Calculated properties

crystal, symmetry, case, theory, remark, E_f [eV]
Y2Tl5In, I4/mmm, "neutral Tl vacancy (next to 2 In, 6 Tl and 4 Y), 32-atom cell, from the pure elements", PBEsol, doubtful: it includes the strain energy of another functional's geometry, 0.93
Cu2ZnSnS4, I-42m, "neutral Zn-on-Sn antisite, 32-atom cell, from the pure elements", PBE, -, -0.06
trigonal CdSnSb2, "P3m1, No. 156", "neutral Sb vacancy (V(Sb)) (next to 3 Cd and 1 Sn), vs. pure elements, 36 atoms/cell", PET-MAD-S 1.6 (machine-learned potential), -, 1.00
Mg2GaVP4, I-4, "neutral V-on-Mg antisite (site 1 of 2), 32-atom cell, from the pure elements", LDA, doubtful: it includes the strain energy of another functional's geometry, 1.36
Hg3S2Te, P3m1, "neutral Hg-on-Te antisite, 24-atom cell, from the pure elements", PBEsol, -, 1.26
rhombohedral IrCu, "R-3m, No. 166", "neutral B interstitial (B(i)), supercell size: 32 atoms, chemical potential limit: Cu-rich", PET-OMat-S (machine-learned potential), -, 0.29
Be3ZnO4, I-42m, "neutral Zn vacancy, under +0.5% of biaxial strain in the (001) plane, 32-atom cell, from the pure elements", PBE, doubtful: it includes the strain energy of another functional's geometry, 4.69
monoclinic Ge7Si3, "Cm, No. 8", "neutral Li interstitial (Li(i)), supercell size: 30 atoms, chemical potential limit: Ge-rich", PBE, doubtful: it includes the strain energy of another functional's geometry, 0.40
monoclinic BaSrCd4P4, "C2/m, No. 12", "neutral interstitial Ba (Ba(i)), vs. pure elements, 30 atoms/cell", PBE+D3(BJ), doubtful: it includes the strain energy of another functional's geometry, 0.67
monoclinic Ta2O5, "C2/m, No. 12", "neutral Ta vacancy (V(Ta)), supercell size: 28 atoms, chemical potential limit: O-rich", MACE-MPA-0 (machine-learned potential), -, 6.01
2H-WSe2, P63/mmc, "neutral Se vacancy, 24-atom cell, W-rich", LDA, doubtful: it includes the strain energy of another functional's geometry, 2.56
Sc2AlN3, C2/m, "neutral N vacancy (site 2 of 4), 24-atom cell, from the pure elements", RPBE, doubtful: it includes the strain energy of another functional's geometry, 2.62